First-principles data

Calculations on the (11-20) surface of RbLiRuF6 in P312 (5.3 Å film) with r²SCAN+rVV10 (remark: doubtful: the run may have ended in a false, metastable or unconverged electronic or spin state) yield an electron affinity of 5.25 eV.

With HSE06, we obtain for the (110) surface of ThS2 in Fm-3m (11.7 Å film) an electron affinity of 2.63 eV.

Calculations on the (10-10) surface of BaPdO3 in P63mc (19.6 Å film) with GGA-PBEsol yield an electron affinity of 2.43 eV.

With mBEEF, we obtain for a freestanding sheet of Li2PtBr6 in P-31m (2 monolayers) an electron affinity of 5.23 eV.

Calculations on the (10-10) surface plane of VGaO3 in P6_3/mmc (d_slab = 5.5 Å) with HSE06 (remark: doubtful) yield an electron affinity of 3.51 eV.

With HISS, we obtain for the (11-20) surface of RbKCd2As2 in P-3m1 (6.8 Å film) an electron affinity of 3.18 eV.

Calculations on the (001) surface plane of KCl2 in C2/m (d_slab = 8.8 Å) with HLE17 yield an electron affinity of 5.73 eV.

With LDA, we obtain for a slab cut parallel to the (001) plane of PbCl2 (thickness ≈ 9 Å) an electron affinity of 3.47 eV.